Computed values

With r²SCAN, we obtain for bulk AlAs (F-43m) in which C substitutes for 6.25% of the As (N_C = 1.4×10²¹ cm⁻³) (neutral dopants in a periodic supercell, undoped r2SCAN lattice parameters) (remark: the same calculation in HSE06 missed its lab check) a change from spin-orbit coupling in the optical effective mass (undoped host with as many holes in rigid bands) of 22 %.
Calculations on Cl-doped 2H-MoSe2 (P63/mmc) with 1% of Se sites substituted (3.2×10²⁰ cm⁻³) (bulk layered host, neutral dopants in periodic supercell geometry, lattice parameters held at undoped r2SCAN+rVV10 values, site sym. 3m) with r²SCAN on r²SCAN+rVV10 geometries (remark: the same calculation in HSE06 missed its lab check; another form is close in energy, and other methods may prefer it) yield a change from spin-orbit coupling in the optical effective mass (undoped host with as many electrons in rigid bands) of 0.0 %.
Calculations on V-doped ZnO (P63mc, 6.25% of Zn sites substituted, 2.6×10²¹ cm⁻³) (neutral dopants in a periodic supercell, undoped r2SCAN lattice parameters) with r²SCAN (remark: the same calculation in HSE06 missed its lab check) yield a change from spin-orbit coupling in the optical effective mass (undoped host with as many electrons in rigid bands) of 0.0 %.
With r²SCAN, we obtain for ZnSe (F-43m) with P on 1.56% of the Se sites (3.4×10²⁰ cm⁻³) (periodic array of neutral dopants, at the undoped r2SCAN lattice) (remark: the same calculation in HSE06 missed its lab check) a change from spin-orbit coupling in the optical effective mass (undoped host with as many holes in rigid bands) of 15 %.
Calculations on bulk AlSb (F-43m) in which Cd substitutes for 6.25% of the Al (N_Cd = 1.1×10²¹ cm⁻³) (periodic doping with neutral atoms, cell held at the pristine r2SCAN+rVV10 size and shape) with r²SCAN (remark: the same calculation in HSE06 missed its lab check) yield a change from spin-orbit coupling in the optical effective mass (undoped host with as many holes in rigid bands) of 28 %.
With r²SCAN, we obtain for SiGe (F-43m) with Be on 6.25% of the Si sites (1.5×10²¹ cm⁻³) (ordered alloy, periodic array of neutral dopants, at the undoped r2SCAN lattice) (remark: the same calculation in HSE06 missed its lab check) a change from spin-orbit coupling in the optical effective mass (undoped host with as many holes in rigid bands) of 3 %.
With r²SCAN, we obtain for ZnO (P63mc) with Ce on 2.78% of the Zn sites (1.2×10²¹ cm⁻³) (periodic array of neutral dopants, at the undoped r2SCAN lattice, site symmetry m) (remark: the same calculation in HSE06 missed its lab check; another form is close in energy, and other methods may prefer it) a change from spin-orbit coupling in the optical effective mass (undoped host with as many electrons in rigid bands) of 0.0 %.
With r²SCAN, we obtain for SnO2 (P42/mnm) with I on 1.04% of the O sites (5.7×10²⁰ cm⁻³) (periodic array of neutral dopants, at the undoped r2SCAN lattice, site symmetry m) (remark: the same calculation in HSE06 missed its lab check; another form is close in energy, and other methods may prefer it) a change from spin-orbit coupling in the optical effective mass (undoped host with as many electrons in rigid bands) of 0.0 %.